Relaxed structures from a DFT study of interstitial O near the interface of amorphous HfO2 on amorphous In3GaZn2O8

They can include metastable forms and reference structures, such as a clean host or a free molecule. Learned potentials proposed many of the starting structures, and made any amorphous part.

A periodic cell (Ga10Hf40In30O161Zn20, charge +2), relaxed in r2SCAN:
261
Lattice="11 0 0 0 11 0 0 0 26.6804" pbc="T T T"
In 1.692 9.25 0.239
O 4.214 5.752 0.272
O 5.082 0.049 0.519
O 3.434 8.264 0.716
Ga 0.846 4.084 0.753
In 9.614 1.806 0.931
O 10.522 5.397 0.927
Zn 5.179 1.917 1.063
O 6.321 5.858 1.19
O 0.307 7.821 1.157
O 7.514 9.601 1.515
O 7.039 4.698 1.585
O 8.773 7.24 1.609
Zn 6.927 7.701 1.579
In 9.708 9.382 1.77
In 1.943 0.986 1.949
O 0.638 2.621 1.941
In 4.725 9.57 1.942
O 0.743 10.239 1.898
O 1.958 5.096 1.97
In 3.703 6.527 2.12
Zn 7.247 0.322 2.39
O 3.653 2.218 2.423
In 8.962 5.252 2.418
Ga 0.755 6.493 2.422
O 9.246 0.393 2.485
O 6.487 2.152 2.584
O 9.195 3.182 2.743
O 5.325 7.736 2.831
Zn 5.821 3.837 2.974
O 3.112 10.494 2.978
Zn 2.965 3.831 3.255
O 2.141 7.397 3.265
O 4.581 5.066 3.548
O 5.766 10.663 3.548
O 10.534 5.974 3.697
In 1.541 9.292 3.724
Zn 4.282 0.903 3.861
O 10.275 9.075 3.874
Zn 7.911 2.403 4.007
In 0.029 3.305 4.009
O 7.869 5.623 4.225
O 0.699 1.232 4.284
In 9.954 0.083 4.547
In 5.74 6.641 4.71
In 9.249 7.386 4.707
O 1.854 3.966 4.784
O 7.292 8.105 4.86
O 8.014 0.664 4.955
In 6.619 9.936 5.35
O 3.509 1.362 5.508
O 7.013 3.098 5.632
O 9.746 3.604 5.601
O 3.817 6.938 5.69
Ga 8.062 4.651 5.847
O 1.841 9.343 5.776
In 2.607 5.272 6.226
In 1.546 1.113 6.252
O 6.307 5.516 6.37
O 4.736 9.718 6.352
O 10.646 0.03 6.543
Ga 3.336 8.491 6.547
O 9.893 7.963 6.574
Ga 4.264 0.427 6.926
Zn 5.49 3.594 6.89
In 7.619 1.433 6.974
Zn 0.325 9.17 7.018
O 7.445 10.361 7.217
O 5.567 1.598 7.429
O 8.841 5.324 7.4
O 3.828 4.26 7.512
O 0.999 5.529 7.463
In 10.567 3.969 7.658
O 2.734 0.298 7.912
O 0.849 2.256 7.916
Ga 9.14 7.054 7.948
O 9.074 2.337 8.078
Zn 6.341 6.074 8.189
O 2.81 8.096 8.269
In 10.307 0.585 8.58
O 7.53 7.553 8.749
O 6.331 4.096 8.795
O 0.496 9.774 8.883
Zn 1.452 6.714 8.979
In 7.023 9.673 9.108
O 10.413 7.025 9.284
Zn 2.121 1.945 9.358
Zn 5.418 1.316 9.45
In 2.633 9.795 9.536
In 4.306 4.468 9.578
O 4.975 10.384 9.592
O 7.29 1.217 9.7
O 9.048 10.041 9.737
In 8.007 3.369 9.759
O 10.034 4.251 9.788
O 5.261 6.437 9.833
O 3.978 2.446 9.883
O 2.63 5.648 10.236
Ga 10.507 8.806 10.268
O 10.439 1.207 10.537
O 2.304 0.464 10.736
O 1.325 8.012 10.717
Ga 9.797 5.917 10.781
In 7 7.068 11.021
In 3.741 7.197 11.116
O 1.645 2.959 11.199
O 8.002 5.267 11.169
O 6.649 9.101 11.181
In 8.524 0.573 11.259
O 9.168 7.673 11.331
In 10.594 3.052 11.588
O 3.536 9.164 11.59
Ga 5.145 10.13 11.57
O 8.489 2.7 11.768
Zn 0.778 0.409 11.873
In 3.562 1.929 11.933
O 4.053 4.084 12.08
In 2.022 4.792 12.117
O 10.815 9.71 12.088
O 5.43 0.898 12.223
O 10.862 5.243 12.179
O 5.381 6.772 12.543
In 1.333 8.345 12.798
Zn 8.043 4.22 12.904
In 9.129 8.802 13.106
O 8.081 10.712 13.057
O 10.786 1.513 13.158
O 2.582 6.596 13.193
Ga 4.981 5.109 13.26
O 2.568 0.975 13.539
O 5.198 9.862 13.671
O 6.389 4.093 13.793
O 10.699 7.504 13.882
O 1.212 3.921 13.96
Zn 5.863 8.055 13.988
O 7.713 7.692 14.051
Hf 6.349 0.431 14.221
Zn 3.371 10.363 14.331
O 9.19 4.593 14.414
Hf 10.966 5.59 14.386
Zn 9.746 0.711 14.66
Hf 1.174 2.021 14.693
O 2.226 8.772 14.686
O 4.309 5.299 14.997
O 5.178 1.934 15.083
Hf 3.135 6.99 15.348
O 8.061 0.43 15.408
O 0.463 10.957 15.376
O 10.395 2.424 15.644
Zn 8.278 6.721 15.558
O 4.889 7.983 15.671
Hf 5.802 3.899 15.764
O 1.48 5.92 15.838
O 2.445 2.379 16.22
O 5.837 10.768 16.175
O 9.985 5.959 16.264
O 3.098 10.728 16.279
O 7.462 2.802 16.379
Hf 9.222 3.876 16.434
O 6.957 5.442 16.377
Hf 1.347 9.743 16.656
Hf 4.329 1.204 16.842
O 7.633 7.949 17.04
Hf 5.807 8.945 17.198
Hf 7.78 0.922 17.325
O 4.638 3.416 17.343
O 2.508 7.834 17.299
O 10.798 8.297 17.365
O 0.128 4.101 17.576
Hf 0.638 6.427 17.654
O 9.477 10.688 17.656
Hf 2.016 3.32 17.907
O 9.241 2.086 18.234
O 8.615 4.65 18.228
O 5.931 1.277 18.31
Hf 7.059 6.033 18.341
Hf 9.036 8.813 18.323
O 5.298 7.39 18.42
O 4.483 9.908 18.524
O 7.221 10.033 18.522
O 1.285 10.67 18.469
O 3.353 1.88 18.668
O 2.173 5.186 18.713
O 0.888 2.139 19.123
Hf 10.479 0.562 19.223
Hf 3.574 8.152 19.324
Hf 5.228 3.001 19.421
Hf 10.052 3.673 19.426
O 5.982 4.818 19.355
O 10.671 5.862 19.499
O 8.34 7.19 19.482
O 1.459 7.714 19.73
O 10 9.484 19.994
Hf 5.907 10.71 20.039
Hf 2.495 0.667 20.075
O 6.815 2.419 20.494
Hf 1.52 5.774 20.631
O 3.61 6.591 20.63
O 4.509 1.041 20.722
O 9.815 1.939 20.699
O 8.72 4.493 20.74
O 2.712 9.696 20.719
O 5.095 9.059 20.921
O 0.631 0.18 21.002
O 0.484 3.986 21.043
O 4.268 3.692 21.11
Hf 9.29 6.341 21.12
Hf 0.693 9.071 21.174
O 7.338 10.672 21.399
O 2.292 1.919 21.712
O 0.094 6.967 21.884
Hf 7.486 3.461 21.972
Hf 0.309 2.136 22.068
O 8.016 7.597 22.087
Hf 4.4 5.502 22.163
O 6.411 5.191 22.378
O 2.268 5.641 22.526
Hf 4.141 2.15 22.619
Hf 3.892 9.146 22.564
Hf 8.195 9.508 22.657
O 1.946 8.566 22.815
O 10.209 9.385 22.789
O 4.17 0.045 23.113
O 8.865 5.359 23.095
O 6.191 2.353 23.257
O 8.902 2.591 23.26
O 4.776 7.375 23.265
O 4.033 4.059 23.575
O 0.611 0.651 23.729
O 0.44 3.231 23.82
Hf 7.267 6.562 23.781
Hf 1.336 6.866 23.796
O 7.275 8.616 24.283
O 8.613 10.884 24.261
Hf 9.736 4.175 24.528
Hf 7.534 1.671 24.647
O 3.231 1.874 24.571
Hf 10.515 10.223 24.67
O 3.726 9.213 24.85
O 6.135 0.161 24.901
O 10.926 5.895 24.902
O 5.742 5.808 24.983
O 2.804 6.304 25.037
Hf 4.13 0.132 25.247
O 0.579 8.478 25.239
Hf 1.172 1.877 25.271
O 8.09 3.435 25.515
Hf 3.829 4.273 25.528
O 8.379 6.184 25.52
Hf 4.484 7.405 25.543
Hf 7.29 9.883 26.055
O 10.837 0.537 26.202
O 10.616 3.108 26.22
Zn 6.762 4.624 26.163
O 9.282 9.1 26.223
O 5.3 3.175 26.314
O 2.164 3.496 26.288
Hf 10.003 7.062 26.337
O 2.393 0.315 26.504
O 7.918 0.911 26.64
O 5.979 8.376 26.6

A periodic cell (Ga10Hf40In30O161Zn20, charge +2), relaxed in r2SCAN:
261
Lattice="11 0 0 0 11 0 0 0 26.6804" pbc="T T T"
In 1.665 9.304 0.281
O 4.511 5.828 0.422
O 5.059 0.034 0.495
Ga 0.85 4.125 0.744
O 3.396 8.246 0.716
O 10.579 5.457 0.949
O 5.875 5.686 0.913
In 9.311 2.142 1.033
Zn 4.999 1.88 1.084
O 7.765 3.996 1.148
O 0.236 7.906 1.184
O 7.486 9.665 1.449
O 8.684 7.185 1.54
Zn 6.842 7.645 1.497
In 9.634 9.486 1.732
O 2.01 5.168 1.926
In 4.687 9.576 1.945
O 0.668 10.296 1.909
O 0.514 2.748 1.961
In 1.76 1.058 2.072
In 3.618 6.609 2.236
Zn 6.043 4.076 2.257
Zn 7.163 0.366 2.358
O 9.166 0.506 2.436
O 3.499 2.201 2.39
In 8.911 5.225 2.391
Ga 0.695 6.506 2.38
O 6.258 2.169 2.668
O 5.325 7.725 2.807
O 3.054 10.499 2.955
O 9.161 3.176 3.084
Zn 3.101 3.872 3.258
O 2.024 7.432 3.307
O 4.726 5.025 3.366
O 5.725 10.646 3.537
O 10.493 5.972 3.675
In 1.459 9.339 3.727
Zn 4.27 0.946 3.805
O 10.186 9.161 3.856
Zn 7.627 2.426 4.051
In 0.047 3.428 4.071
O 7.843 5.6 4.229
O 0.694 1.281 4.251
In 9.881 0.21 4.48
O 1.923 4.039 4.743
In 5.773 6.551 4.659
In 9.223 7.417 4.651
O 7.263 8.076 4.877
O 7.931 0.671 4.976
In 6.598 9.918 5.332
O 3.487 1.357 5.476
O 3.814 6.926 5.621
O 9.858 3.749 5.729
O 7.095 3.101 5.799
O 1.822 9.372 5.773
Ga 8.119 4.665 5.883
In 1.534 1.084 6.231
In 2.626 5.282 6.249
O 4.718 9.714 6.334
O 6.298 5.506 6.388
O 10.607 0.064 6.496
O 9.894 7.923 6.543
Ga 3.327 8.48 6.497
Ga 4.253 0.428 6.885
Zn 5.519 3.6 6.909
In 7.626 1.387 7.041
Zn 0.271 9.191 6.969
O 7.419 10.322 7.221
O 5.55 1.587 7.429
O 3.848 4.252 7.524
O 8.781 5.323 7.504
O 1.039 5.534 7.516
In 10.595 3.989 7.727
O 2.739 0.303 7.901
O 0.864 2.246 7.913
Ga 9.139 7.066 7.947
O 9.091 2.33 8.118
Zn 6.374 6.067 8.203
O 2.827 8.088 8.234
In 10.345 0.599 8.574
O 6.325 4.088 8.829
O 7.537 7.563 8.771
O 0.496 9.773 8.844
Zn 1.468 6.745 8.998
In 7.017 9.666 9.119
Zn 2.148 1.926 9.338
O 10.417 7.035 9.284
Zn 5.403 1.296 9.439
In 2.646 9.786 9.505
In 4.315 4.468 9.596
O 4.956 10.367 9.612
O 7.28 1.194 9.677
O 9.056 10.044 9.733
In 8.017 3.383 9.759
O 10.06 4.255 9.817
O 5.28 6.436 9.847
O 3.983 2.443 9.888
O 2.643 5.659 10.25
Ga 10.511 8.82 10.251
O 10.453 1.202 10.544
O 2.313 0.448 10.72
O 1.335 8.026 10.683
Ga 9.815 5.929 10.793
In 7.021 7.074 11.03
In 3.775 7.193 11.133
In 8.527 0.572 11.243
O 1.658 2.95 11.207
O 8.023 5.272 11.177
O 6.65 9.106 11.193
O 9.182 7.683 11.336
In 10.605 3.048 11.598
O 3.526 9.152 11.617
Ga 5.137 10.123 11.584
O 8.491 2.696 11.756
Zn 0.798 0.413 11.872
In 3.569 1.925 11.931
O 4.068 4.085 12.076
In 2.034 4.786 12.123
O 10.846 9.706 12.079
O 5.436 0.894 12.225
O 10.88 5.248 12.186
O 5.409 6.769 12.556
In 1.363 8.348 12.782
Zn 8.057 4.216 12.903
In 9.159 8.808 13.113
O 8.111 10.721 13.057
O 10.793 1.511 13.158
O 2.599 6.595 13.188
Ga 4.998 5.103 13.26
O 2.567 0.963 13.529
O 5.21 9.86 13.671
O 6.402 4.082 13.791
O 10.727 7.508 13.875
O 1.222 3.916 13.965
Zn 5.887 8.056 13.998
O 7.738 7.7 14.053
Hf 6.357 0.431 14.225
Zn 3.38 10.356 14.331
O 9.207 4.588 14.409
Hf 10.983 5.594 14.391
Zn 9.746 0.706 14.647
Hf 1.185 2.014 14.697
O 2.238 8.766 14.686
O 4.319 5.294 14.993
O 5.183 1.929 15.08
Hf 3.148 6.988 15.348
O 8.067 0.422 15.411
O 0.466 10.951 15.369
O 10.399 2.414 15.633
Zn 8.291 6.721 15.56
O 4.902 7.978 15.672
Hf 5.812 3.896 15.763
O 1.496 5.92 15.842
O 2.454 2.376 16.218
O 5.838 10.761 16.169
O 9.997 5.957 16.261
O 3.101 10.725 16.274
O 7.47 2.798 16.372
Hf 9.233 3.873 16.431
O 6.965 5.44 16.372
Hf 1.35 9.738 16.653
Hf 4.333 1.198 16.841
O 7.638 7.944 17.037
Hf 5.815 8.942 17.203
Hf 7.79 0.922 17.326
O 4.643 3.416 17.338
O 2.522 7.833 17.303
O 10.811 8.294 17.361
O 0.143 4.1 17.565
Hf 0.657 6.426 17.667
O 9.484 10.685 17.654
Hf 2.031 3.322 17.909
O 9.261 2.089 18.21
O 8.624 4.647 18.217
O 5.935 1.272 18.299
Hf 7.072 6.031 18.34
Hf 9.046 8.806 18.32
O 5.303 7.389 18.422
O 4.487 9.904 18.527
O 7.228 10.03 18.52
O 1.295 10.669 18.462
O 3.361 1.873 18.665
O 2.182 5.182 18.726
O 0.899 2.139 19.116
Hf 10.492 0.558 19.215
Hf 3.571 8.149 19.317
Hf 5.237 3.001 19.409
Hf 10.068 3.674 19.419
O 5.979 4.826 19.353
O 10.688 5.855 19.498
O 8.356 7.184 19.47
O 1.464 7.703 19.728
O 10.011 9.471 19.987
Hf 5.915 10.708 20.038
Hf 2.495 0.669 20.079
O 6.841 2.427 20.45
O 3.612 6.595 20.634
O 4.516 1.037 20.719
O 9.818 1.937 20.671
O 8.726 4.496 20.716
Hf 1.528 5.768 20.659
O 2.712 9.692 20.724
O 5.104 9.062 20.932
O 0.629 0.174 20.998
O 4.255 3.688 21.084
O 0.482 3.986 21.054
Hf 9.317 6.337 21.119
Hf 0.692 9.058 21.187
O 7.35 10.671 21.393
O 2.281 1.92 21.705
Hf 7.515 3.441 21.947
O 0.123 6.952 21.898
Hf 0.286 2.12 22.084
Hf 4.431 5.486 22.127
O 8.014 7.581 22.063
O 6.435 5.176 22.36
Hf 4.135 2.14 22.604
O 2.305 5.639 22.565
Hf 3.882 9.152 22.555
Hf 8.201 9.486 22.64
O 1.955 8.538 22.823
O 10.216 9.374 22.775
O 8.913 5.381 23.05
O 4.097 0.058 23.111
O 6.192 2.294 23.157
O 8.984 2.542 23.173
O 4.747 7.351 23.273
O 4.086 4.047 23.553
O 0.617 0.66 23.723
O 0.463 3.236 23.824
Hf 7.292 6.536 23.764
Hf 1.405 6.848 23.863
O 8.604 10.851 24.239
O 7.253 8.595 24.254
Hf 9.769 4.193 24.477
Hf 7.535 1.635 24.564
O 3.268 1.94 24.604
Hf 10.519 10.22 24.678
O 3.73 9.211 24.821
O 6.105 0.166 24.864
O 10.945 5.911 24.906
O 5.761 5.777 24.978
O 7.929 3.548 25.139
Hf 4.098 0.149 25.245
O 2.86 6.228 25.191
Hf 1.115 1.859 25.312
O 0.603 8.481 25.255
Hf 3.823 4.215 25.478
O 8.397 6.188 25.489
Hf 4.517 7.445 25.483
Hf 7.275 9.91 26.034
O 10.813 0.529 26.173
O 10.505 3.145 26.212
Zn 6.897 4.68 26.241
O 9.261 9.103 26.189
O 2.123 3.508 26.271
O 5.231 3.229 26.435
Hf 9.987 7.089 26.354
O 2.367 0.324 26.477
O 7.884 1.024 26.549
O 5.96 8.395 26.549

A periodic cell (Ga10Hf40In30O161Zn20, charge -1, net moment 1 μB), relaxed in r2SCAN:
261
Lattice="11 0 0 0 11 0 0 0 26.6804" pbc="T T T"
O 5.189 3.277 0.008
O 2.512 1.096 0.169
O 4.346 5.791 0.324
In 1.706 9.134 0.294
O 4.952 10.934 0.487
Ga 0.825 4.107 0.723
O 3.52 8.284 0.705
In 9.605 1.86 0.941
O 10.468 5.386 0.929
Zn 4.766 1.753 1.106
O 0.397 7.735 1.144
O 7.009 5.341 1.392
Zn 6.916 7.421 1.461
O 7.379 9.675 1.455
O 8.857 7.358 1.664
In 9.594 9.404 1.78
O 0.718 10.187 1.874
O 0.509 2.708 1.962
Zn 5.72 4.044 1.987
O 1.945 5.055 1.976
In 4.838 9.518 2.012
Zn 7.179 0.477 2.135
In 3.652 6.518 2.104
In 1.747 1.007 2.211
In 8.837 5.243 2.354
Ga 0.718 6.419 2.424
O 9.226 0.406 2.464
O 6.311 2.222 2.46
O 3.488 2.169 2.577
O 9.048 3.183 2.788
O 5.374 7.62 2.772
O 3.103 10.409 3.004
O 2.102 7.327 3.295
Zn 3.03 3.862 3.356
O 4.646 4.997 3.35
O 5.778 10.709 3.547
O 10.508 5.864 3.689
In 1.515 9.226 3.718
Zn 4.261 0.863 3.874
Zn 7.57 2.438 3.92
O 10.259 9.1 3.895
In 10.938 3.456 3.982
O 0.667 1.277 4.245
O 7.905 5.625 4.27
In 9.896 0.147 4.498
In 5.778 6.505 4.614
In 9.219 7.379 4.643
O 1.822 3.944 4.829
O 7.965 0.698 4.94
O 7.259 8.075 4.876
In 6.626 9.929 5.31
O 3.48 1.342 5.523
O 7.024 3.088 5.688
O 9.78 3.645 5.674
O 3.834 6.879 5.661
O 1.84 9.263 5.773
Ga 8.076 4.631 5.868
In 1.522 1.173 6.224
In 2.594 5.261 6.244
O 4.735 9.695 6.344
O 6.293 5.492 6.365
O 10.65 0.045 6.498
O 9.887 7.914 6.54
Ga 3.358 8.438 6.516
Ga 4.24 0.392 6.921
In 7.618 1.42 6.945
Zn 5.478 3.575 6.875
Zn 0.296 9.164 6.958
O 7.46 10.341 7.201
O 5.556 1.551 7.423
O 3.806 4.215 7.518
O 8.791 5.294 7.475
O 0.996 5.527 7.492
In 10.566 3.969 7.678
O 2.708 0.291 7.91
O 0.841 2.249 7.926
Ga 9.135 7.039 7.931
O 9.063 2.306 8.09
Zn 6.358 6.05 8.169
O 2.857 8.068 8.263
In 10.305 0.564 8.555
O 7.53 7.547 8.748
O 6.327 4.063 8.809
O 0.483 9.744 8.842
Zn 1.47 6.719 8.978
In 7.019 9.667 9.089
Zn 2.134 1.911 9.347
O 10.402 7.008 9.282
Zn 5.415 1.294 9.427
In 2.629 9.773 9.511
In 4.312 4.444 9.566
O 4.963 10.361 9.595
O 7.28 1.179 9.72
O 9.048 10.013 9.731
In 8.011 3.336 9.757
O 10.044 4.22 9.803
O 5.278 6.413 9.828
O 3.983 2.423 9.887
O 2.651 5.636 10.235
Ga 10.505 8.783 10.245
O 10.433 1.185 10.514
O 2.316 0.43 10.738
O 1.337 8.014 10.687
Ga 9.803 5.89 10.776
In 7.018 7.052 10.996
In 3.771 7.177 11.112
O 1.658 2.943 11.186
O 8.008 5.242 11.168
O 6.649 9.082 11.166
In 8.534 0.542 11.255
O 9.168 7.644 11.335
In 10.61 3.014 11.593
O 3.545 9.137 11.603
Ga 5.151 10.113 11.569
Zn 0.768 0.37 11.842
O 8.499 2.673 11.774
In 3.566 1.903 11.928
O 4.072 4.063 12.082
In 2.04 4.772 12.104
O 10.812 9.677 12.066
O 5.439 0.877 12.232
O 10.88 5.227 12.171
O 5.414 6.753 12.543
In 1.369 8.343 12.77
Zn 8.063 4.2 12.906
In 9.151 8.779 13.105
O 8.089 10.681 13.054
O 10.83 1.489 13.151
O 2.606 6.58 13.165
Ga 4.996 5.091 13.262
O 2.625 0.98 13.567
O 5.228 9.838 13.668
O 6.41 4.086 13.801
O 10.738 7.497 13.863
O 1.242 3.911 13.952
Zn 5.891 8.033 13.993
O 7.744 7.685 14.076
Hf 6.378 0.41 14.225
Zn 3.403 10.356 14.331
O 9.225 4.575 14.404
Hf 10.998 5.583 14.371
Zn 9.798 0.695 14.68
Hf 1.2 2.014 14.692
O 2.268 8.76 14.654
O 4.329 5.29 14.996
O 5.224 1.921 15.098
Hf 3.161 6.995 15.345
O 8.098 0.442 15.407
O 0.502 10.923 15.374
Zn 8.312 6.713 15.582
O 10.451 2.405 15.661
O 4.926 7.968 15.682
Hf 5.834 3.895 15.778
O 1.513 5.909 15.812
O 2.481 2.36 16.222
O 10.028 5.952 16.24
O 5.87 10.742 16.163
O 3.136 10.706 16.28
O 7.505 2.814 16.379
Hf 9.287 3.856 16.424
O 6.952 5.463 16.38
Hf 1.386 9.73 16.68
Hf 4.363 1.184 16.85
O 7.684 7.951 17.054
Hf 5.851 8.935 17.211
Hf 7.831 0.928 17.331
O 4.654 3.408 17.341
O 2.519 7.829 17.263
O 10.827 8.29 17.376
O 0.185 4.117 17.57
Hf 0.684 6.418 17.647
O 9.52 10.688 17.675
Hf 2.073 3.319 17.906
O 9.282 2.094 18.228
O 8.667 4.665 18.195
O 5.977 1.273 18.293
Hf 7.108 6.022 18.351
O 5.344 7.392 18.433
Hf 9.082 8.809 18.359
O 4.535 9.918 18.518
O 7.268 10.035 18.53
O 1.329 10.672 18.469
O 3.396 1.865 18.672
O 2.227 5.195 18.697
O 0.931 2.146 19.108
Hf 10.533 0.572 19.235
O 6.018 4.795 19.327
Hf 5.269 2.982 19.434
Hf 10.1 3.691 19.417
Hf 3.648 8.171 19.389
O 10.717 5.899 19.479
O 8.372 7.187 19.494
O 1.541 7.738 19.745
O 10.057 9.475 20.021
Hf 2.543 0.675 20.111
Hf 5.967 10.714 20.059
O 6.87 2.394 20.472
Hf 1.577 5.792 20.629
O 3.675 6.582 20.64
O 4.56 1.035 20.724
O 9.861 1.955 20.684
O 8.748 4.501 20.706
O 2.767 9.713 20.751
O 5.141 9.05 20.895
O 0.677 0.185 21.002
O 0.516 4.027 21.003
O 4.321 3.676 21.117
Hf 9.347 6.34 21.137
Hf 0.763 9.081 21.226
O 7.393 10.654 21.419
O 2.326 1.94 21.712
O 0.154 6.977 21.88
Hf 7.54 3.445 21.963
Hf 0.332 2.167 22.096
O 8.113 7.634 22.079
Hf 4.447 5.477 22.195
O 6.467 5.167 22.338
O 2.312 5.616 22.512
Hf 3.995 9.105 22.615
Hf 4.187 2.149 22.656
Hf 8.329 9.543 22.689
O 10.341 9.413 22.836
O 2.048 8.527 22.851
O 4.173 0.04 23.104
O 8.896 5.376 23.064
O 6.242 2.33 23.225
O 8.954 2.593 23.229
O 4.972 7.307 23.193
O 4.122 4.054 23.621
O 0.473 0.805 23.69
Hf 7.265 6.594 23.733
O 0.484 3.326 23.783
Hf 1.363 6.82 23.828
O 7.335 8.651 24.235
O 8.701 10.893 24.297
O 3.261 1.887 24.535
Hf 9.768 4.176 24.508
Hf 7.579 1.643 24.648
O 4.057 9.14 24.755
Hf 10.694 10.249 24.761
O 6.129 0.202 24.93
O 10.957 5.842 24.929
O 5.792 5.748 24.983
O 2.877 6.326 24.999
O 0.515 8.324 25.236
Hf 4.047 0.1 25.254
Hf 1.214 1.902 25.295
O 8.046 3.467 25.444
O 1.957 10.561 25.431
O 8.4 6.265 25.468
Hf 3.883 4.348 25.593
Hf 4.584 7.364 25.587
Hf 7.31 9.874 26.036
O 10.601 3.139 26.187
O 2.113 3.686 26.166
Zn 6.945 4.803 26.241
O 9.332 9.151 26.249
O 10.803 0.627 26.254
Hf 10.038 7.084 26.338
O 6.149 8.225 26.524
O 7.909 0.958 26.646
